Calculated properties

FeB (Cmcm), (010) surface, slab: large; RPBE; adsorption energy of O by RPBE -0.01 eV